When a free-standing (100) film of 6 cation layers cut from β (C2/m) Ga2O3 (indexed on a 12.2 × 3.0 × 5.8 Å cell, 2×1 cell, with 2 HF taken up on each face per 35 Å² cell) is calculated with r2SCAN+rVV10 (remark: not checked against measurements), the interlayer separation Δz between cation planes 1 and 2 (plane 1 at the surface, two-face average) is 2.969 angstrom, the interlayer separation Δz between cation planes 2 and 3 (plane 1 at the surface, two-face average) is 2.982 angstrom and the interlayer separation Δz between cation planes 3 and 4 (plane 1 at the surface, two-face average) is 2.969 angstrom.
When a Br substitutional on O in rhombohedral GaInZnO₄ (R3m, #160) (on the 3a site with 1 Ga + 3 Zn neighbours at a mean 1.98 Å) is calculated with HSE06 + a hydrogenic model with r2SCAN's band mass (remark: the host's gap may be too narrow; this method missed its lab check), the E(+1/0) - E_VBM is 3.01 eV and the E_CBM - E(+1/0) is 0.03 eV.